{"compound": "(1 0 0)-oriented MgPt₂Al surface", "space_group": "I4/mmm, no. 139", "system": "4.1 Å film", "method": "HSE", "remark": "doubtful: it includes the strain energy of another functional's geometry", "surface energy σ [J/m^2]": 1.43}
{"compound": "ScHfAg4", "space_group": "P4/mmm", "system": "(101) surface, 13.0 Å film", "method": "MS1", "remark": "doubtful: it includes the strain energy of another functional's geometry", "surface energy σ [J/m^2]": 1.78}
{"compound": "Co5Pt4", "space_group": "I4/mmm", "system": "(110) surface, 11.1 Å film", "method": "MEAM (force field)", "surface energy σ [J/m^2]": 2.35}
{"compound": "(1 0 0)-oriented MgLaSn surface", "space_group": "P4/nmm, no. 129", "system": "18.4 Å film", "method": "DFT-LDA", "remark": "doubtful: it includes the strain energy of another functional's geometry", "surface energy σ [J/m^2]": 1.07}
{"compound": "(1 0 0)-oriented ordered In₀.₅Ga₀.₂₅Al₀.₂₅Te surface", "space_group": "I4̄2m, no. 121", "system": "12.4 Å film", "method": "r²SCAN+SOC", "remark": "doubtful: it includes the strain energy of another functional's geometry", "surface energy σ [J/m^2]": 0.17}
{"compound": "(1 1 0)-oriented TiAuZn₂ surface", "space_group": "Fm3̄m, no. 225", "system": "4.4 Å film", "method": "GGA-PBEsol", "surface energy σ [J/m^2]": 1.27}
{"compound": "(1 0 0)-oriented Ti₂Zn₅Si surface", "space_group": "Pbam, no. 55", "system": "8.2 Å film", "method": "rev-vdW-DF2", "remark": "doubtful: it includes the strain energy of another functional's geometry", "surface energy σ [J/m^2]": 1.99}
{"compound": "(1 0 0)-oriented Sr₂MnTeO₆ surface", "space_group": "I4/m, no. 87", "system": "5.6 Å film", "method": "GGA-PBEsol", "remark": "not the ground state", "surface energy σ [J/m^2]": 0.40}
{"compound": "(0 1 0)-oriented NiCu₄Al₂ surface", "space_group": "Cm, no. 8", "system": "3.6 Å film", "method": "SevenNet-0 (machine-learned potential)", "surface energy σ [J/m^2]": 1.63}
{"compound": "(1 1 0)-oriented YScInAl surface", "space_group": "F4̄3m, no. 216", "system": "10.0 Å film", "method": "rev-vdW-DF2", "remark": "doubtful: it includes the strain energy of another functional's geometry", "surface energy σ [J/m^2]": 1.17}
{"compound": "Ba2Pt6GeAs", "space_group": "R-3m", "system": "(11-20) surface, 13.4 Å film", "method": "HSE", "remark": "doubtful: it includes the strain energy of another functional's geometry", "surface energy σ [J/m^2]": 0.83}
{"compound": "(112̄0)-oriented TlCrVI₆ surface", "space_group": "P312, no. 149", "system": "7.1 Å film", "method": "DFT-LDA", "remark": "doubtful: it includes the strain energy of another functional's geometry", "surface energy σ [J/m^2]": 0.27}